crystal	symmetry	case	functional	remark	surface formation energy [J/m²]
Ba2Zn2SiSn	P-6m2	(11-20) surface, thickness t = 6.7 Å	HISS	doubtful: it includes the strain energy of another functional's geometry	0.79
Sc2Te3	P21/m	(010) surface, 8.1 Å film	MS1	doubtful: it includes the strain energy of another functional's geometry	0.53